* zinc-blende GeSi (F-43m), interstitial Mn: r²SCAN with HSE06 band edges (remark: a lower state may be missing) ZPL energy for hole capture by the 0 charge state 0.72 eV, dFC (hole capture, initial charge state 0) 0.12 eV, average phonon energy ⟨ħω⟩ for hole trapping at a defect of charge 0 34 meV, lower limit of the Huang-Rhys parameter for hole capture at q = 0 3.6, classical hole capture barrier (q = 0) 0.73 eV, spectral width of the emission at T = 300 K (h⁺ capture, initial q = 0) 0.20 eV
* HfZrO4 (P21), B on Zr's site, an ordered alloy: r²SCAN with HSE06 band edges + a polaron self-interaction correction (remark: this method missed its lab check on levels) E_ZPL (electron capture, initial charge 0) 4.59 eV, structural relaxation energy after a defect of charge 0 captures an electron 1.21 eV, average phonon energy for electron capture in charge state 0 57 meV, lower bound to the Huang-Rhys S factor for electron capture at a centre in charge state 0 21.1, classical nonradiative multiphonon (NMP) barrier for electron capture in charge state 0 2.37 eV, emission FWHM at 300 K for electron capture in charge state 0 0.69 eV
* calcium fluoride (CaF₂) (Fm-3m, cubic), substitutional As impurity at the Ca site (As(Ca)): HSE06 ZPL energy for hole capture by the 0 charge state 5.92 eV, dFC (hole capture, initial charge state 0) 2.59 eV, average phonon energy ⟨ħω⟩ for hole trapping at a defect of charge 0 36 meV, lower limit of the Huang-Rhys parameter for hole capture at q = 0 72.6, classical hole capture barrier (q = 0) 1.08 eV, Eem (radiative h⁺ capture, initial charge 0) 3.34 eV
* molybdenite (molybdenum disulfide) (P6₃/mmc, hexagonal), N interstitial (Nᵢ): HSE06 (remark: a lower state may be missing; this method missed its lab check on levels) E_ZPL (electron capture, initial charge 0) 0.76 eV, structural relaxation energy after a defect of charge 0 captures an electron 0.12 eV, average phonon energy for electron capture in charge state 0 41 meV, lower bound to the Huang-Rhys S factor for electron capture at a centre in charge state 0 2.9, classical nonradiative multiphonon (NMP) barrier for electron capture in charge state 0 0.86 eV, vertical emission energy for radiative electron capture by the 0 state 0.64 eV
* Al₃N₄Y (Cm, monoclinic), substitutional Cr impurity at the Y site (Cr(Y)), atomically ordered alloy: r²SCAN with HSE06 band edges (remark: this method missed its lab check on levels) ZPL energy for hole capture by the 0 charge state 2.56 eV, dFC (hole capture, initial charge state 0) 0.70 eV, average phonon energy ⟨ħω⟩ for hole trapping at a defect of charge 0 79 meV, lower limit of the Huang-Rhys parameter for hole capture at q = 0 8.9, classical hole capture barrier (q = 0) 1.22 eV, spectral width of the emission at T = 300 K (h⁺ capture, initial q = 0) 0.58 eV
* α-AlF3 (R-3c), S on F's site: HSE06 (remark: not checked against measurements) ZPL energy for hole capture by the -1 charge state 6.40 eV, dFC (hole capture, initial charge state -1) 1.50 eV, average phonon energy ⟨ħω⟩ for hole trapping at a defect of charge -1 70 meV, lower limit of the Huang-Rhys parameter for hole capture at q = -1 21.3, classical hole capture barrier (q = -1) 4.00 eV, Eem (radiative h⁺ capture, initial charge -1) 4.90 eV
* zinc-blende silicon carbide, substitutional Sn impurity at the C site (Sn(C)): r²SCAN with HSE06 band edges ZPL energy for hole capture by the 0 charge state 1.12 eV, dFC (hole capture, initial charge state 0) 0.31 eV, average phonon energy ⟨ħω⟩ for hole trapping at a defect of charge 0 79 meV, lower limit of the Huang-Rhys parameter for hole capture at q = 0 4.0, classical hole capture barrier (q = 0) 0.52 eV, spectral width of the emission at T = 300 K (h⁺ capture, initial q = 0) 0.39 eV
* beta-silicon nitride (P6₃/m, hexagonal), Ti interstitial (Tiᵢ): DD-RSH-CAM (remark: a lower state may be missing; this method missed its lab check on levels) ZPL energy for hole capture by the +1 charge state 3.71 eV, dFC (hole capture, initial charge state +1) 0.53 eV, average phonon energy ⟨ħω⟩ for hole trapping at a defect of charge +1 95 meV, lower limit of the Huang-Rhys parameter for hole capture at q = +1 5.6, classical hole capture barrier (q = +1) 4.73 eV, Eem (radiative h⁺ capture, initial charge +1) 3.18 eV
* ordered In₀.₁₂₅Al₀.₈₇₅N (Cm, monoclinic), substitutional Ru impurity at the In site (Ru(In)), atomically ordered alloy: HSE06 ZPL energy for hole capture by the 0 charge state 2.84 eV, dFC (hole capture, initial charge state 0) 0.66 eV, average phonon energy ⟨ħω⟩ for hole trapping at a defect of charge 0 81 meV, lower limit of the Huang-Rhys parameter for hole capture at q = 0 8.1, classical hole capture barrier (q = 0) 1.80 eV, Eem (radiative h⁺ capture, initial charge 0) 2.18 eV
* cubic indium phosphide (F-43m, cubic), substitutional Ge impurity at the P site (Ge(P)): HSE06 (remark: not checked against measurements) E_ZPL (electron capture, initial charge 0) 1.04 eV, structural relaxation energy after a defect of charge 0 captures an electron 0.22 eV, average phonon energy for electron capture in charge state 0 25 meV, lower bound to the Huang-Rhys S factor for electron capture at a centre in charge state 0 8.8, classical nonradiative multiphonon (NMP) barrier for electron capture in charge state 0 0.76 eV, vertical emission energy for radiative electron capture by the 0 state 0.82 eV
* cubic Y2O3 (Ia-3), Sr on Y's site, on the 8a site with 6 O neighbours at a mean 2.28 Å: HSE06 (remark: a lower state may be missing; not checked against measurements) E_ZPL (electron capture, initial charge 0) 5.00 eV, structural relaxation energy after a defect of charge 0 captures an electron 1.26 eV, average phonon energy for electron capture in charge state 0 48 meV, lower bound to the Huang-Rhys S factor for electron capture at a centre in charge state 0 26.1, classical nonradiative multiphonon (NMP) barrier for electron capture in charge state 0 2.77 eV, vertical emission energy for radiative electron capture by the 0 state 3.74 eV
* cubic cadmium sulfide (F-43m, cubic), substitutional Sb impurity at the S site (Sb(S)): HSE06 (remark: not checked against measurements) E_ZPL (electron capture, initial charge 0) 0.83 eV, structural relaxation energy after a defect of charge 0 captures an electron 0.44 eV, average phonon energy for electron capture in charge state 0 23 meV, lower bound to the Huang-Rhys S factor for electron capture at a centre in charge state 0 18.9, classical nonradiative multiphonon (NMP) barrier for electron capture in charge state 0 0.09 eV, vertical emission energy for radiative electron capture by the 0 state 0.39 eV
* ZrO2 (Pca21), Ba on Zr's site: DD-RSH-CAM E_ZPL (electron capture, initial charge -1) 4.43 eV, structural relaxation energy after a defect of charge -1 captures an electron 1.57 eV, average phonon energy for electron capture in charge state -1 71 meV, lower bound to the Huang-Rhys S factor for electron capture at a centre in charge state -1 22.2, classical nonradiative multiphonon (NMP) barrier for electron capture in charge state -1 1.31 eV, vertical emission energy for radiative electron capture by the -1 state 2.87 eV
* 2H-WSe2 (P63/mmc), Ru on W's site: HSE06 E_ZPL (electron capture, initial charge +1) 1.05 eV, structural relaxation energy after a defect of charge +1 captures an electron 0.19 eV, average phonon energy for electron capture in charge state +1 17 meV, lower bound to the Huang-Rhys S factor for electron capture at a centre in charge state +1 11.2, classical nonradiative multiphonon (NMP) barrier for electron capture in charge state +1 0.97 eV, vertical emission energy for radiative electron capture by the +1 state 0.86 eV
* B3 aluminum antimonide, substitutional Cr impurity at the Al site (Cr(Al)): r²SCAN+rVV10 with HSE06 band edges (remark: this method missed its lab check on levels) E_ZPL (electron capture, initial charge 0) 0.94 eV, structural relaxation energy after a defect of charge 0 captures an electron 0.14 eV, average phonon energy for electron capture in charge state 0 29 meV, lower bound to the Huang-Rhys S factor for electron capture at a centre in charge state 0 4.8, classical nonradiative multiphonon (NMP) barrier for electron capture in charge state 0 1.15 eV, emission FWHM at 300 K for electron capture in charge state 0 0.21 eV
* rutile magnesium fluoride (P4₂/mnm, tetragonal), substitutional Mo impurity at the Mg site (Mo(Mg)): DD-RSH-CAM E_ZPL (electron capture, initial charge +2) 8.80 eV, structural relaxation energy after a defect of charge +2 captures an electron 1.90 eV, average phonon energy for electron capture in charge state +2 76 meV, lower bound to the Huang-Rhys S factor for electron capture at a centre in charge state +2 25.1, classical nonradiative multiphonon (NMP) barrier for electron capture in charge state +2 6.26 eV, vertical emission energy for radiative electron capture by the +2 state 6.90 eV
* zirconium silicate (ZrSiO₄) (I4₁/amd, tetragonal), Ar interstitial (Arᵢ): r²SCAN with HSE06 band edges (remark: the carriers may be the host's own; a lower state may be missing; the guest may have taken a host atom's site) E_ZPL (electron capture, initial charge +2) 4.48 eV, structural relaxation energy after a defect of charge +2 captures an electron 3.54 eV
* ordered Ga₀.₁₂₅Al₀.₈₇₅N (Cm, monoclinic), substitutional Ni impurity at the Al site (Ni(Al)), atomically ordered alloy, substitution at the 2a Wyckoff site, 4 neighbouring N atoms, average site–N distance 1.90 Å: r²SCAN with HSE06 band edges (remark: this method missed its lab check on levels) E_ZPL (electron capture, initial charge 0) 2.68 eV, structural relaxation energy after a defect of charge 0 captures an electron 0.59 eV, average phonon energy for electron capture in charge state 0 86 meV, lower bound to the Huang-Rhys S factor for electron capture at a centre in charge state 0 6.8, classical nonradiative multiphonon (NMP) barrier for electron capture in charge state 0 1.86 eV, emission FWHM at 300 K for electron capture in charge state 0 0.55 eV
* carbon (C) (Fd-3m, cubic), Ru interstitial (Ruᵢ): HSE06 (remark: a lower state may be missing; not converged with the cell's size; this method missed its lab check on levels) E_ZPL (electron capture, initial charge +1) 2.97 eV, structural relaxation energy after a defect of charge +1 captures an electron 0.13 eV, average phonon energy for electron capture in charge state +1 104 meV, lower bound to the Huang-Rhys S factor for electron capture at a centre in charge state +1 1.2, classical nonradiative multiphonon (NMP) barrier for electron capture in charge state +1 16.04 eV, vertical emission energy for radiative electron capture by the +1 state 2.84 eV
* monoclinic HfO2 (P21/c), Pd on Hf's site: HSE06 (remark: a charge may not be stable) E_ZPL (electron capture, initial charge -1) 3.22 eV, structural relaxation energy after a defect of charge -1 captures an electron 1.98 eV, average phonon energy for electron capture in charge state -1 45 meV, classical nonradiative multiphonon (NMP) barrier for electron capture in charge state -1 0.20 eV, vertical emission energy for radiative electron capture by the -1 state 1.24 eV, emission FWHM at 300 K for electron capture in charge state -1 0.84 eV
* zinc-blende AlAs (F-43m), interstitial C: r²SCAN with HSE06 band edges (remark: a lower state may be missing) E_ZPL (electron capture, initial charge +1) 1.50 eV, structural relaxation energy after a defect of charge +1 captures an electron 0.25 eV, average phonon energy for electron capture in charge state +1 55 meV, classical nonradiative multiphonon (NMP) barrier for electron capture in charge state +1 1.58 eV, emission FWHM at 300 K for electron capture in charge state +1 0.31 eV
* sinoite (disilicon dinitride oxide), substitutional Rh impurity at the Si site (Rh(Si)): DD-RSH-CAM E_ZPL (electron capture, initial charge 0) 4.61 eV, structural relaxation energy after a defect of charge 0 captures an electron 1.09 eV, average phonon energy for electron capture in charge state 0 93 meV, classical nonradiative multiphonon (NMP) barrier for electron capture in charge state 0 2.86 eV, vertical emission energy for radiative electron capture by the 0 state 3.52 eV, emission FWHM at 300 K for electron capture in charge state 0 0.77 eV
* diamond cubic Si (Fd-3m), interstitial Fe: DD-RSH-CAM (remark: a lower state may be missing; a less sure level; not converged with the cell's size; a charge may not be stable; this method missed its lab check on levels) E_ZPL (electron capture, initial charge +2) 0.87 eV, structural relaxation energy after a defect of charge +2 captures an electron 0.06 eV, vertical emission energy for radiative electron capture by the +2 state 0.81 eV, emission FWHM at 300 K for electron capture in charge state +2 0.13 eV
* cubic ceria, Ru interstitial (Ruᵢ): HSE06 (remark: a lower state may be missing; a charge may not be stable; this method missed its lab check on levels) ZPL energy for hole capture by the +3 charge state 2.10 eV, dFC (hole capture, initial charge state +3) 1.58 eV, average phonon energy ⟨ħω⟩ for hole trapping at a defect of charge +3 39 meV, lower limit of the Huang-Rhys parameter for hole capture at q = +3 40.9, classical hole capture barrier (q = +3) 0.04 eV